| Formula | Case | Functional | Remark | Electronic adsorption energy ΔE_ads, exothermic negative [eV] |
|---|---|---|---|---|
| SiMe(OMe)3 adsorbed on α-cristobalite SiO2(101) with 4.9 single silanols per nm² | molecularly adsorbed at 0.61 per nm² | rev-vdW-DF2//r2SCAN+rVV10 | the same calculation in r2SCAN+rVV10 missed its lab check | -0.99 |